Simulation summary

formula	symmetry	theory	result
magnesium manganese vanadium oxide (MgMnV2O6)	#8	r2SCAN+U	zz component of the Mg electric-field-gradient tensor in its principal axis system 1.95 ×10²¹ V/m²; EFG asymmetry parameter η at the Mg site 0.09; unsigned quadrupole coupling constant (QCC) of Mg 9.38 MHz; highest ν_NQR(Mg) 2.81 MHz; zz component of the Mn electric-field-gradient tensor in its principal axis system 6.03 ×10²¹ V/m²; EFG asymmetry parameter η at the Mn site 0.32
Mg3Ga	I4/mmm	r²SCAN	zz component of the Ga electric-field-gradient tensor in its principal axis system 2.47 ×10²¹ V/m²; EFG asymmetry parameter η at the Ga site 0.00; unsigned quadrupole coupling constant (QCC) of Ga 10.2 MHz; highest ν_NQR(Ga) 5.10 MHz
Mg2RhGa3	C2/c	r²SCAN	zz component of the Mg electric-field-gradient tensor in its principal axis system 1.67 ×10²¹ V/m²; EFG asymmetry parameter η at the Mg site 0.46; unsigned quadrupole coupling constant (QCC) of Mg 8.02 MHz; highest ν_NQR(Mg) 2.32 MHz; zz component of the Rh electric-field-gradient tensor in its principal axis system 3.96 ×10²¹ V/m²; EFG asymmetry parameter η at the Rh site 0.48
K2CmF6	Immm	r²SCAN	zz component of the K electric-field-gradient tensor in its principal axis system -0.89 ×10²¹ V/m²; EFG asymmetry parameter η at the K site 0.19; unsigned quadrupole coupling constant (QCC) of K 1.30 MHz; highest ν_NQR(K) 0.655 MHz